Task: estimate the HISS + transition-state theory with a kT/h prefactor result for three-coordinated Si defect (2 × Si, 1 × O neighbors) near the interface of Si(001) with a SiO2/HfO2 stack, SiO2 next to the Si (0.5 Å into the Si from interface 4, the lower (001) face of Si against SiO2, total charge +1, reaction: Si-H → bare Si + H in a nearby bond) (remark: one path at one site in one model; the same calculation in HSE06 missed its lab check).
Answer: log10 k_−1 (k_−1 in s⁻¹, reverse step, ZPE-corrected) at 125 °C 0.3 and log10 k_−1 (k_−1 in s⁻¹, reverse step, ZPE-corrected) at 400 °C 5.7

Task: estimate the r2SCAN + transition-state theory with a kT/h prefactor result for regular network O atom close to the interface of amorphous Al2O3 on amorphous InGaZn4O7 (1.4 Å into the amorphous InGaZn4O7 from interface 2, total charge +1, reaction: O-H → H on another O, sought towards the channel's middle) (remark: one path at one site in one model; not checked against measurements).
Answer: log10 k_−1 (k_−1 in s⁻¹, reverse step, ZPE-corrected) at 125 °C 5.7 and log10 k_−1 (k_−1 in s⁻¹, reverse step, ZPE-corrected) at 400 °C 8.9

Q: What does HISS + transition-state theory with a kT/h prefactor give for a Si dangling bond (backed by two Si and one Ge, a centre of the Pb family) near the interface of SiO2 on biaxially strained Si0.75Ge0.25(001) (in-plane lattice constant of Si) (0.9 Å into the Si0.75Ge0.25 from interface 1, total charge 0, reaction: Si-H + H2O → Si-OH + H2) (remark: one path at one site in one model; an end point may not be fully relaxed; not checked against measurements)?
A: The log10 k_−1 (k_−1 in s⁻¹, reverse step, ZPE-corrected) at 125 °C is -11.7 and the log10 k_−1 (k_−1 in s⁻¹, reverse step, ZPE-corrected) at 400 °C is -1.4.

Task: estimate the HISS + transition-state theory with a kT/h prefactor result for a Si dangling bond (backed by three Si, a centre of the Pb family) near the interface of SiO2/Si(110) (0.7 Å into the Si from interface 2, total charge 0, reaction: Si• + HF → Si-F + H) (remark: one path at one site in one model; the released atom ends up bonded, not free; an end point may not be fully relaxed; more than one step, with one saddle converged; not checked against measurements).
Answer: log10 k_−1 (k_−1 in s⁻¹, reverse step, ZPE-corrected) at 125 °C 0.0 and log10 k_−1 (k_−1 in s⁻¹, reverse step, ZPE-corrected) at 400 °C 5.5

Q: What does HISS + transition-state theory with a kT/h prefactor give for near-interfacial V_O in an amorphous Al2O3/InGa3Zn2O8 bilayer, both layers amorphous (1.2 Å into the amorphous Al2O3 from interface 1, total charge 0, reaction: the O vacancy + H2 → 2 H on its cations) (remark: one path at one site in one model; the products have a lower arrangement; not checked against measurements)?
A: The log10 k_−1 (k_−1 in s⁻¹, reverse step, ZPE-corrected) at 125 °C is 0.2 and the log10 k_−1 (k_−1 in s⁻¹, reverse step, ZPE-corrected) at 400 °C is 5.6.

Task: estimate the HISS + transition-state theory with a kT/h prefactor result for near-interfacial V_O in an amorphous HfO2/In3GaZn2O8 bilayer, both layers amorphous (2.8 Å into the amorphous In3GaZn2O8 from interface 2, total charge +1, reaction: H in the O vacancy → the vacancy + H on a nearby anion) (remark: one path at one site in one model; the products have a lower arrangement; not checked against measurements).
Answer: log10 k_−1 (k_−1 in s⁻¹, reverse step, ZPE-corrected) at 125 °C 2.2 and log10 k_−1 (k_−1 in s⁻¹, reverse step, ZPE-corrected) at 400 °C 6.8

Task: estimate the r2SCAN + transition-state theory with a kT/h prefactor result for V_N near the Si2N2O/Si(001) interface (1.4 Å into the amorphous Si2N2O from interface 1, total charge +2, reaction: H in the N vacancy → the vacancy + H on a nearby anion) (remark: one path at one site in one model; the products have a lower arrangement; not checked against measurements).
Answer: log10 k_−1 (k_−1 in s⁻¹, reverse step, ZPE-corrected) at 125 °C 7.9 and log10 k_−1 (k_−1 in s⁻¹, reverse step, ZPE-corrected) at 400 °C 10.2

Q: What does RPBE + transition-state theory with a kT/h prefactor give for near-interfacial V_O in an amorphous La2O3/SiO2 bilayer, both layers amorphous (1.8 Å into the amorphous La2O3 from interface 1, total charge 0, reaction: the O vacancy + H2 → 2 H on its cations) (remark: one path at one site in one model; the products have a lower arrangement; a lower spin state wasn't relaxed; not checked against measurements)?
A: The log10 k_−1 (k_−1 in s⁻¹, reverse step, ZPE-corrected) at 125 °C is -18.8 and the log10 k_−1 (k_−1 in s⁻¹, reverse step, ZPE-corrected) at 400 °C is -5.6.

Task: estimate the HISS + transition-state theory with a kT/h prefactor result for a near-interface Ge dangling bond with three Ge back-bonds at Al2O3/Ge(001) (0.7 Å into the Ge from interface 1, the upper (001) face of Ge against Al2O3, total charge +1, reaction: among the atoms of Ge-H + H in a bond of the channel, a step that breaks Ge-Ge, Ge-H, Ge-O and Ge-H and forms Ge-Ge, Ge-O and O-H) (remark: one path at one site in one model; a more direct path may be much lower; an end point may not be fully relaxed; more than one step, with one saddle converged; the path dips below its end; not checked against measurements).
Answer: log10 k_−1 (k_−1 in s⁻¹, reverse step, ZPE-corrected) at 125 °C -10.5 and log10 k_−1 (k_−1 in s⁻¹, reverse step, ZPE-corrected) at 400 °C -0.7

Task: estimate the r2SCAN + transition-state theory with a kT/h prefactor result for a Ga dangling bond (backed by three N) near the interface of Al2O3 on Al0.25Ga0.75N(0001) (0.9 Å into the Al0.25Ga0.75N from interface 1, the Ga face, (0001), of Al0.25Ga0.75N against Al2O3, total charge 0, reaction: Ga-H + HF → Ga-F + H2) (remark: one path at one site in one model; an end point may not be fully relaxed; the products have a lower arrangement; not checked against measurements).
Answer: log10 k_−1 (k_−1 in s⁻¹, reverse step, ZPE-corrected) at 125 °C 2.2 and log10 k_−1 (k_−1 in s⁻¹, reverse step, ZPE-corrected) at 400 °C 6.8

Q: What does LC-ωPBE + transition-state theory with a kT/h prefactor give for an N dangling bond (backed by two Si) near the interface of Si3N4 on Si(001) (3.1 Å into the amorphous Si3N4 from interface 1, total charge 0, reaction: N• + H2 → N-H + H) (remark: one path at one site in one model; the products have a lower arrangement; not checked against measurements)?
A: The log10 k_−1 (k_−1 in s⁻¹, reverse step, ZPE-corrected) at 125 °C is 4.0 and the log10 k_−1 (k_−1 in s⁻¹, reverse step, ZPE-corrected) at 400 °C is 7.8.

Q: What does r2SCAN + transition-state theory with a kT/h prefactor give for an O vacancy near the interface of amorphous HfO2 on amorphous InGaZnO4 (0.7 Å into the amorphous HfO2 from interface 2, total charge 0, reaction: the O vacancy + H2 → 2 H on its cations) (remark: one path at one site in one model; a lower spin state wasn't relaxed; not checked against measurements)?
A: The log10 k_−1 (k_−1 in s⁻¹, reverse step, ZPE-corrected) at 125 °C is 2.4 and the log10 k_−1 (k_−1 in s⁻¹, reverse step, ZPE-corrected) at 400 °C is 6.9.

Task: estimate the RPBE + transition-state theory with a kT/h prefactor result for a Ga dangling bond (backed by two As and one O) near the interface of Al2O3 on Ga-terminated GaAs(001) (0.8 Å into the GaAs from interface 1, the upper cation-terminated (001) face of GaAs against Al2O3, total charge 0, reaction: Ga-H + HF → Ga-F + H2) (remark: one path at one site in one model; the products have a lower arrangement; not checked against measurements).
Answer: log10 k_−1 (k_−1 in s⁻¹, reverse step, ZPE-corrected) at 125 °C -3.8 and log10 k_−1 (k_−1 in s⁻¹, reverse step, ZPE-corrected) at 400 °C 3.2

Q: What does HISS + transition-state theory with a kT/h prefactor give for an N vacancy close to the Si3N4/Al0.25Ga0.75N interface for the two polar orientations of Al0.25Ga0.75N (3.9 Å into the Al0.25Ga0.75N from interface 1, the metal face, (0001), of Al0.25Ga0.75N against Si3N4, total charge +2, reaction: H in the N vacancy → the vacancy + H on a nearby anion) (remark: one path at one site in one model; the products have a lower arrangement; not checked against measurements)?
A: The log10 k_−1 (k_−1 in s⁻¹, reverse step, ZPE-corrected) at 125 °C is 2.6 and the log10 k_−1 (k_−1 in s⁻¹, reverse step, ZPE-corrected) at 400 °C is 7.1.

Q: What does LC-ωPBE + transition-state theory with a kT/h prefactor give for Si_2O≡Si dangling bond near the Si(001)/Al2O3 interface (0.6 Å into the Si from interface 1, the upper (001) face of Si against Al2O3, total charge 0, reaction: Si• + H2O → Si-OH + H) (remark: one path at one site in one model; the released atom ends up bonded, not free; an end point may not be fully relaxed; more than one step, with one saddle converged; not checked against measurements)?
A: The log10 k_−1 (k_−1 in s⁻¹, reverse step, ZPE-corrected) at 125 °C is 0.6 and the log10 k_−1 (k_−1 in s⁻¹, reverse step, ZPE-corrected) at 400 °C is 5.9.

Task: estimate the HISS + transition-state theory with a kT/h prefactor result for near-interfacial V_O in Si0.75Ge0.25(001)/SiO2/HfO2 (Si0.75Ge0.25 pseudomorphic to Si) (0.7 Å into the amorphous SiO2 from interface 1, the upper (001) face of Si0.75Ge0.25 against SiO2, total charge +1, reaction: among the atoms of Si-H-Si, a step that breaks Si-H and forms Si-Si and O-H) (remark: one path at one site in one model; a more direct path may be much lower; the products have a lower arrangement; not checked against measurements).
Answer: log10 k_−1 (k_−1 in s⁻¹, reverse step, ZPE-corrected) at 125 °C -4.2 and log10 k_−1 (k_−1 in s⁻¹, reverse step, ZPE-corrected) at 400 °C 3.0

Task: estimate the HSE06 + transition-state theory with a kT/h prefactor result for Si_2O≡Si dangling bond near the Si(001)/HfO2 interface (0.4 Å into the Si from interface 1, the upper (001) face of Si against HfO2, total charge 0, reaction: Si• + HF → Si-F + H) (remark: one path at one site in one model; the released atom ends up bonded, not free; an end point may not be fully relaxed; more than one step, with one saddle converged; not checked against measurements).
Answer: log10 k_−1 (k_−1 in s⁻¹, reverse step, ZPE-corrected) at 125 °C -3.7 and log10 k_−1 (k_−1 in s⁻¹, reverse step, ZPE-corrected) at 400 °C 3.3

Task: estimate the RPBE + transition-state theory with a kT/h prefactor result for an N-Ga3 dangling bond near the polar GaN/Si3N4 interfaces (0.8 Å into the GaN from interface 2, the N face, (000-1), of GaN against Si3N4, total charge 0, reaction: N-H + H′2 → N-H′ + HH′) (remark: one path at one site in one model; an end point may not be fully relaxed; more than one step, with one saddle converged; not checked against measurements).
Answer: log10 k_−1 (k_−1 in s⁻¹, reverse step, ZPE-corrected) at 125 °C 7.2 and log10 k_−1 (k_−1 in s⁻¹, reverse step, ZPE-corrected) at 400 °C 9.8

Q: What does HSE06 + transition-state theory with a kT/h prefactor give for near-interfacial V_O in an amorphous Al2O3/In3GaZn2O8 bilayer, both layers amorphous (2.6 Å into the amorphous In3GaZn2O8 from interface 1, total charge 0, reaction: the O vacancy + H2 → 2 H on its cations) (remark: one path at one site in one model; not checked against measurements)?
A: The log10 k_−1 (k_−1 in s⁻¹, reverse step, ZPE-corrected) at 125 °C is 0.9 and the log10 k_−1 (k_−1 in s⁻¹, reverse step, ZPE-corrected) at 400 °C is 6.1.

Task: estimate the HSE06+D3(BJ) + transition-state theory with a kT/h prefactor result for an S vacancy near the interface of amorphous Al2O3 on monolayer MoS2 (1.5 Å into the monolayer MoS2 from interface 1, total charge +1, reaction: H in the S vacancy → the vacancy + H on a nearby anion) (remark: one path at one site in one model; an end point may not be fully relaxed; the path dips below its end; not checked against measurements).
Answer: log10 k_−1 (k_−1 in s⁻¹, reverse step, ZPE-corrected) at 125 °C -17.8 and log10 k_−1 (k_−1 in s⁻¹, reverse step, ZPE-corrected) at 400 °C -5.0

Q: What does HSE06 + transition-state theory with a kT/h prefactor give for a C dangling bond (backed by three Si, a C adatom over a second-layer C) near the interface of nitrided SiO2 on the polar faces of 4H-SiC (0.5 Å into the amorphous SiO2 from interface 1, the Si face, (0001), of 4H-SiC against nitrided SiO2, total charge +1, reaction: C-H + H on an anion → bare C + H2) (remark: one path at one site in one model; the bonds that change differ from those named; an end point may not be fully relaxed; more than one step, with one saddle converged; this method missed its lab check)?
A: The log10 k_−1 (k_−1 in s⁻¹, reverse step, ZPE-corrected) at 125 °C is 0.8 and the log10 k_−1 (k_−1 in s⁻¹, reverse step, ZPE-corrected) at 400 °C is 6.0.

Task: estimate the HISS + transition-state theory with a kT/h prefactor result for a Ga dangling bond with two Sb and one O back-bond near the Al2O3/Ga-terminated GaSb(001) interface (0.2 Å into the GaSb from interface 1, the upper cation-terminated (001) face of GaSb against Al2O3, total charge 0, reaction: Ga• + H2 → Ga-H + H) (remark: one path at one site in one model; the released atom ends up bonded, not free; the products have a lower arrangement; not checked against measurements).
Answer: log10 k_−1 (k_−1 in s⁻¹, reverse step, ZPE-corrected) at 125 °C -1.5 and log10 k_−1 (k_−1 in s⁻¹, reverse step, ZPE-corrected) at 400 °C 4.6

Task: estimate the HSE06 + transition-state theory with a kT/h prefactor result for near-interfacial V_O in an amorphous HfO2/In2O3 bilayer, both layers amorphous (0.3 Å into the amorphous In2O3 from interface 2, total charge +1, reaction: H in the O vacancy → the vacancy + H on a nearby anion) (remark: one path at one site in one model; the products have a lower arrangement; not checked against measurements).
Answer: log10 k_−1 (k_−1 in s⁻¹, reverse step, ZPE-corrected) at 125 °C 5.3 and log10 k_−1 (k_−1 in s⁻¹, reverse step, ZPE-corrected) at 400 °C 8.7

Q: What does r2SCAN+rVV10 + transition-state theory with a kT/h prefactor give for O vacancy near the amorphous SiO2/amorphous InGaZnO4 interface (model 2) (2.1 Å into the amorphous InGaZnO4 from interface 2, total charge 0, reaction: the O vacancy + H2 → 2 H on its cations) (remark: one path at one site in one model; the H2 is bound to the site; a lower spin state wasn't relaxed; not checked against measurements)?
A: The log10 k_−1 (k_−1 in s⁻¹, reverse step, ZPE-corrected) at 125 °C is 0.2 and the log10 k_−1 (k_−1 in s⁻¹, reverse step, ZPE-corrected) at 400 °C is 5.6.

Task: estimate the r2SCAN + transition-state theory with a kT/h prefactor result for near-interfacial V_O in an amorphous HfO2/InGaZn4O7 bilayer, both layers amorphous (2.7 Å into the amorphous InGaZn4O7 from interface 1, total charge +1, reaction: H in the O vacancy → the vacancy + H on a nearby anion) (remark: one path at one site in one model; not checked against measurements).
Answer: log10 k_−1 (k_−1 in s⁻¹, reverse step, ZPE-corrected) at 125 °C 3.3 and log10 k_−1 (k_−1 in s⁻¹, reverse step, ZPE-corrected) at 400 °C 7.5

Q: What does RPBE + transition-state theory with a kT/h prefactor give for an unsaturated Ga bond with As_2O back-bonds near the interface of Al2O3 on cation-terminated In0.5Ga0.5As(001) (0.5 Å into the In0.5Ga0.5As from interface 2, the lower cation-terminated (001) face of In0.5Ga0.5As against Al2O3, total charge 0, reaction: Ga-H + H2O → Ga-OH + H2) (remark: one path at one site in one model; an end point may not be fully relaxed; more than one step, with one saddle converged; the path dips below its end; the products have a lower arrangement; not checked against measurements)?
A: The log10 k_−1 (k_−1 in s⁻¹, reverse step, ZPE-corrected) at 125 °C is 6.9 and the log10 k_−1 (k_−1 in s⁻¹, reverse step, ZPE-corrected) at 400 °C is 9.6.

Task: estimate the RPBE + transition-state theory with a kT/h prefactor result for a Ge dangling bond (backed by two Si and one Ge) near the interface of SiO2 on relaxed Si0.25Ge0.75(001) (0.9 Å into the Si0.25Ge0.75 from interface 1, total charge 0, reaction: Ge-H → bare Ge + H in a nearby bond) (remark: one path at one site in one model; the products have a lower arrangement; the same calculation in HSE06 missed its lab check).
Answer: log10 k_−1 (k_−1 in s⁻¹, reverse step, ZPE-corrected) at 125 °C 9.8 and log10 k_−1 (k_−1 in s⁻¹, reverse step, ZPE-corrected) at 400 °C 11.3

Q: What does r2SCAN+rVV10 + transition-state theory with a kT/h prefactor give for near-interfacial V_O in an amorphous HfO2/InGa3Zn2O8 bilayer, both layers amorphous (0.7 Å into the amorphous InGa3Zn2O8 from interface 1, total charge 0, reaction: the O vacancy + H2 → 2 H on its cations) (remark: one path at one site in one model; an end point may not be fully relaxed; more than one step, with one saddle converged; the products have a lower arrangement; not checked against measurements)?
A: The log10 k_−1 (k_−1 in s⁻¹, reverse step, ZPE-corrected) at 125 °C is 9.3 and the log10 k_−1 (k_−1 in s⁻¹, reverse step, ZPE-corrected) at 400 °C is 11.0.

Task: estimate the HSE06 + transition-state theory with a kT/h prefactor result for a Si dangling bond (backed by three Si, a centre of the Pb family) near the interface of Si4O5N2/Si(001) (0.9 Å into the Si from interface 1, total charge 0, reaction: Si• + HF → Si-F + H) (remark: one path at one site in one model; a route with other bond changes is lower; the released atom ends up bonded, not free; an end point may not be fully relaxed; more than one step, with one saddle converged; not checked against measurements).
Answer: log10 k_−1 (k_−1 in s⁻¹, reverse step, ZPE-corrected) at 125 °C -2.4 and log10 k_−1 (k_−1 in s⁻¹, reverse step, ZPE-corrected) at 400 °C 4.1

Task: estimate the r2SCAN+rVV10 + transition-state theory with a kT/h prefactor result for near-interfacial V_O in an amorphous HfO2/SiO2 bilayer, both layers amorphous (5.4 Å into the amorphous SiO2 from interface 1, total charge 0, reaction: Si-Si + H2 → Si-H + H-Si) (remark: one path at one site in one model; the products have a lower arrangement; not checked against measurements).
Answer: log10 k_−1 (k_−1 in s⁻¹, reverse step, ZPE-corrected) at 125 °C -7.3 and log10 k_−1 (k_−1 in s⁻¹, reverse step, ZPE-corrected) at 400 °C 1.2

Task: estimate the r2SCAN+rVV10 + transition-state theory with a kT/h prefactor result for a Ge dangling bond backed by two Si and one Ge near the interface of SiO2 on relaxed Si0.5Ge0.5(001) (0.5 Å into the Si0.5Ge0.5 from interface 2, total charge 0, reaction: Ge• + H2 → Ge-H + H) (remark: one path at one site in one model; the released atom ends up bonded, not free; the same calculation in HSE06 missed its lab check).
Answer: log10 k_−1 (k_−1 in s⁻¹, reverse step, ZPE-corrected) at 125 °C 2.5 and log10 k_−1 (k_−1 in s⁻¹, reverse step, ZPE-corrected) at 400 °C 7.0

Task: estimate the r2SCAN + transition-state theory with a kT/h prefactor result for an In dangling bond (backed by two P and one O) near the interface of Al2O3 on In-terminated InP(001) (0.4 Å into the InP from interface 2, the lower cation-terminated (001) face of InP against Al2O3, total charge 0, reaction: In-H → bare In + H in a nearby bond) (remark: one path at one site in one model; the bonds that change differ from those named; the products have a lower arrangement; not checked against measurements).
Answer: log10 k_−1 (k_−1 in s⁻¹, reverse step, ZPE-corrected) at 125 °C 2.6 and log10 k_−1 (k_−1 in s⁻¹, reverse step, ZPE-corrected) at 400 °C 7.0